HSE06 + transition-state theory with r²SCAN prefactors predicts that interstitial chlorine in amorphous indium gallium zinc oxide (In:Ga:Zn = 2:2:1) (mean over sites) (remark: a learned potential made the glass; not checked against measurements; a lower hop is often missed; one hop doesn't show how mobile it is) has a log10 ν for the lowest-barrier Cl move to another site, ν in s⁻¹, q = -1, at 100 °C of -6.6, a log10 ν for the lowest-barrier Cl move to another site, ν in s⁻¹, q = -1, at 250 °C of -1.1 and a log10 ν for the lowest-barrier Cl move to another site, ν in s⁻¹, q = -1, at 400 °C of 1.9.
DFT (PBEsol) predicts that an anatase TiO2/SiO2 (001) superlattice (2 and 1 cation planes in turn, stress-free, space group C2/c, the ideal anatase cell's axes a ≤ b, single domain at 0 K and fixed strain) (remark: the same calculation in r2SCAN+rVV10 missed its lab check) has a min. principal dielectric constant (static) of 13.0, a median eigenvalue of the static permittivity tensor ε_s of 19.3 and a maximum principal static relative permittivity of 19.6.
rev-vdW-DF2 gives one zirconium atom replacing a host atom 3.4 Å beneath the (100) face of ferromagnetic nickel a h_Zr above the clean-surface top atomic plane of -3.39 angstrom, a Zr off-centering distance of 0.06 angstrom, a distance between Zr and the closest Ni atom of 2.51 angstrom, a q_Bader(Zr) of 1.39 e, a change in the slab's magnetic moment of -3.8 μ_B and a largest atomic displacement in the host lattice of 0.16 angstrom.
r2SCAN meta-GGA predicts that cubic ruthenium metal (space group #225) (in biaxial tension in (100), equal strains in the plane, free along its normal) (remark: run without spin, though a magnetic state lies lower at the highest stress; past the first instability in r2SCAN) has a lowest phonon frequency at 6% biaxial strain (small-supercell wavevectors, translational modes excluded, negative if imaginary) of -1.51 THz and a lowest phonon frequency at 10% biaxial strain (small-supercell wavevectors, translational modes excluded, negative if imaginary) of -4.35 THz.